According to r²SCAN, Na2S4O6·2H2O (C2) has a ⟨V_Bader⟩(Na) of 8.5 Å3, a ⟨V_Bader⟩(H) of 2.3 Å3, a ⟨V_Bader⟩(S) of 16.2 Å3 and a ⟨V_Bader⟩(O) of 18.3 Å3.

At the r²SCAN level, ZrTa₄S₈ (P6₃/mmc, #194) shows a ⟨V_Bader⟩(Zr) of 13.1 Å3, a ⟨V_Bader⟩(Ta) of 13.4 Å3 and a ⟨V_Bader⟩(S) of 22.7 Å3.

According to r²SCAN, ScHf2Rh3 (P4/mmm) has a ⟨V_Bader⟩(Sc) of 10.5 Å3, a ⟨V_Bader⟩(Hf) of 13.1 Å3 and a ⟨V_Bader⟩(Rh) of 21.9 Å3.

According to r²SCAN+rVV10, Pt₂Bi₅ (C2/c, #15) has a ⟨V_Bader⟩(Pt) of 24.3 Å3 and a ⟨V_Bader⟩(Bi) of 28.0 Å3.

At the r²SCAN level, Hf₂Zn₃Ga₃ (Pmmm, #47) shows a ⟨V_Bader⟩(Hf) of 14.6 Å3, a ⟨V_Bader⟩(Zn) of 15.5 Å3 and a ⟨V_Bader⟩(Ga) of 17.6 Å3.

According to r²SCAN+rVV10, C27H20Br2O3 (P1) has a ⟨V_Bader⟩(C) of 9.7 Å3, a ⟨V_Bader⟩(H) of 6.4 Å3, a ⟨V_Bader⟩(O) of 18.6 Å3 and a ⟨V_Bader⟩(Br) of 36.5 Å3.

According to r²SCAN, Ba₂Sr₃Ca₅ (C2/c, #15) has a ⟨V_Bader⟩(Ba) of 48.8 Å3, a ⟨V_Bader⟩(Sr) of 46.7 Å3 and a ⟨V_Bader⟩(Ca) of 56.8 Å3.

At the r²SCAN level, Ni₄Fe₄PdS₈ (F-43m, #216) shows a ⟨V_Bader⟩(Ni) of 12.0 Å3, a ⟨V_Bader⟩(Fe) of 10.9 Å3, a ⟨V_Bader⟩(Pd) of 16.8 Å3 and a ⟨V_Bader⟩(S) of 20.6 Å3.

According to r²SCAN, Hf2Pd9Ga (P4/mmm) has a ⟨V_Bader⟩(Hf) of 12.3 Å3, a ⟨V_Bader⟩(Pd) of 16.5 Å3 and a ⟨V_Bader⟩(Ga) of 12.5 Å3.

According to r²SCAN+U, MoO₂ (Fm-3m, #225) has a ⟨V_Bader⟩(Mo) of 10.3 Å3 and a ⟨V_Bader⟩(O) of 9.9 Å3.

According to r²SCAN, Ti₂PdC (R-3m, #166) has a ⟨V_Bader⟩(Ti) of 9.3 Å3, a ⟨V_Bader⟩(Pd) of 21.3 Å3 and a ⟨V_Bader⟩(C) of 12.5 Å3.

According to r²SCAN+rVV10, C₁₁H₁₇N₃O₃ (Pc, #7) has a ⟨V_Bader⟩(C) of 7.7 Å3, a ⟨V_Bader⟩(H) of 5.8 Å3, a ⟨V_Bader⟩(O) of 17.2 Å3 and a ⟨V_Bader⟩(N) of 11.5 Å3.

At the r²SCAN level, Mg₅NiPd₆ (Immm, #71) shows a ⟨V_Bader⟩(Mg) of 5.4 Å3, a ⟨V_Bader⟩(Ni) of 12.8 Å3 and a ⟨V_Bader⟩(Pd) of 23.5 Å3.

According to r²SCAN, cubic K₃AlF₆ has a ⟨V_Bader⟩(K) of 19.5 Å3, a ⟨V_Bader⟩(Al) of 3.0 Å3 and a ⟨V_Bader⟩(F) of 15.7 Å3.

According to r²SCAN, Ca₂Ni₇InP₃ (I-4m2, #119) has a ⟨V_Bader⟩(Ca) of 12.0 Å3, a ⟨V_Bader⟩(Ni) of 13.3 Å3, a ⟨V_Bader⟩(In) of 14.9 Å3 and a ⟨V_Bader⟩(P) of 17.7 Å3.

At the r²SCAN level, Ti₅PtZn₄ (P4/mmm, #123) shows a ⟨V_Bader⟩(Ti) of 11.6 Å3, a ⟨V_Bader⟩(Pt) of 22.9 Å3 and a ⟨V_Bader⟩(Zn) of 18.3 Å3.